Calculated properties

| crystal | space group | case | method | remark | result |
|---|---|---|---|---|---|
| fcc Co | - | neutral single vacancy, 27 atoms per supercell | DFT-LDA | - | mean outward shift of the defect site's first shell of neighbours -0.006 Å; largest shift of a host atom 0.008 Å |
| wurtzite CuI | P63mc | Cd substituting for Cu, 1 in 18 | PBE0 | doubtful | net spin moment of the cell 1 μB |